First-principles data

With SevenNet-l3i5 (machine-learned potential), we obtain for tetragonal Bi1 Fe1 O6 Sr2 (P4/mmm, no. 123) a Hill shear modulus of 70.41 GPa, an E<sub>VRH</sub> of 177.4 GPa, a c<sub>11</sub> of 257.0 GPa, a c<sub>12</sub> of 57.91 GPa, a c<sub>13</sub> of 67.24 GPa and a c<sub>33</sub> of 211.3 GPa.